Within HSE06@PBE, the (010) surface plane of Na2ZnGeO4 in C2221 (7.7 Å thick) is found to have an IP of 6.20 eV.

A neutral vacancy on the sulfur sublattice in a sheet of tantalum(IV) sulfide (36-atom supercell) was studied in DFT-LDA, where its DOS within ~0.4 eV of E_F equals 0.333 states/eV per atom.

In2Al3P2As3 in R3m was studied in DFT (PBE), where its hole effective mass (harmonic mean over directions) equals 0.244 mₑ.

Within PW91, a neutral gallium-on-niobium antisite in GaNbC2 (gallium niobium carbide) in P63mc (32-atom host supercell, chemical potentials taken from the elemental phases) (remark: doubtful: it includes the strain energy of another functional's geometry) is found to have a defect formation energy of 3.01 eV.

The (001) surface of AlN in Fm-3m (4.0 Å film) was studied in PBE+D4, where its calculated bandgap energy equals 3.17 eV. When bulk AlN (wurtzite, P63mc) is measured, the band gap is 6.2 eV (300 K, direct).

Within r2SCAN meta-GGA, silicon on the aluminum site (site 3 of 5) in Al5P2As3 in R3m (1 of 15 replaced) is found to have an a of 3.956 Å, a cell parameter along the c axis of 48.08 Å, a mean distance between the dopant and its 4 nearest neighbours of 2.365 Å and a per-atom volume change ΔV/V_0 of -0.632 %.

NbMoCN in P3m1 was studied in SevenNet-0 (machine-learned potential), where its bulk modulus B equals 326 GPa.

A neutral native silicon interstitial in silicon dioxide in C2 (24-atom supercell) was studied in PBE+D3, where its calculated largest energy gap near the Fermi level equals 2.952 eV and its calculated energy gap between occupied and unoccupied states equals 2.952 eV. Experiment gives undoped SiO2 (phase not stated) a band gap of 8.6 eV (bulk).